ethanethiol adsorbed on clean Au(111), coverage 0.86 per nm², intact by rev-vdW-DF2 (remark: the real surface's reconstruction is left out) → shortest bond from adsorbate S to surface Au 2.58 Å